Calculated properties

Compound  Case  Method  Remark  Result
β-Si3N4(0001) with OH at 6.0 × 10¹⁴ cm⁻² and NH at 6.0 × 10¹⁴ cm⁻²  reaction O-H* + InMe3 → O-InMe2* + CH4 (first ligand exchange), periodic cell with a 1.50 nm² cross section  HSE06-D3(BJ)//r²SCAN+rVV10  r2SCAN+rVV10 missed its lab check on barriers  activation energy from the adsorbed state 0.65 eV; TS energy relative to isolated reactants -0.21 eV; reverse barrier from the adsorbed products 1.53 eV; overall E_a (max. rise from any state to a later state, incl. desorption) 0.65 eV
α-cristobalite SiO2(101) slab terminated by 4.9 single Si–OH groups per nm² of surface  etch step (*O)ZrF3 + HCl(g) → *OH + ZrClF3(g) (HCl breaking the last Zr-O back bond; once the site has reacted with 2 HF; Zr in place of the reacting Si atom; the site also has a dative bond to *OH), periodic slab with a lateral area of 1.63 nm²  RPBE//r²SCAN+rVV10  r2SCAN+rVV10 missed its lab check on barriers  activation energy from the adsorbed state 0.60 eV; TS energy relative to isolated reactants 0.85 eV; reverse barrier from the adsorbed products 0.63 eV; overall E_a (max. rise from any state to a later one, incl. desorption) 0.85 eV
H/Ge(111) at a coverage of one H on every top-layer Ge atom  etch step (*Ge)SiH2Cl + H2O(g) → *GeH + SiH2Cl(OH)(g) (H2O breaking the last Si-Ge back bond), periodic slab with a lateral area of 1.25 nm²  HSE06-D3(BJ)//r²SCAN+rVV10 with a CCSD(T) cluster correction  r2SCAN+rVV10 missed its lab check on barriers  activation energy from the adsorbed state 1.33 eV; TS energy relative to isolated reactants 1.18 eV; reverse barrier from the adsorbed products 1.93 eV; overall E_a (max. rise from any state to a later one, incl. desorption) 1.33 eV
4H-SiC(0001), with one H on each top Si atom  reaction Si-H* + SiH3(NiPr2) → Si-SiH3* + HNiPr2 (ligand exchange on a hydrogen-ended surface), periodic cell with a 0.98 nm² cross section  HSE06-D3(BJ)//r²SCAN+rVV10 with a ωB97M-V cluster correction  not checked against measurements; a lower path may exist; on the hexagonally stacked one of this polytype's two terraces  activation barrier, largest rise from a minimum to a saddle 2.11 eV; TS energy relative to isolated reactants 1.56 eV; barrier of the reverse reaction (largest minimum-to-saddle energy rise) 1.68 eV; overall E_a (max. rise from any state to a later state, incl. desorption) 2.11 eV